Computed values

Al-substituted rutile TiO2 (16-f.u. supercell, 2 Al_Ti, 1 oxygen vacancy), coherent (101) epitaxy on RuO2, most stable of the configurations tested, P1, ideal rutile setting, single-domain state at 0 K, strain held fixed; r2SCAN+rVV10 with PBEsol's Born charges and ε∞ (remark: this method missed its lab check; the rutile cell can't hold a distortion that may lower it; functionals disagree over twofold along one direction; for one orientation of the dopants; the cell is polar, so this may be a frozen ferroelectric's response; undoped rutile TiO2 comes out much too soft); minimum principal static relative permittivity: 58.5; intermediate principal static dielectric constant: 95.3; maximum static dielectric eigenvalue ε_max: 398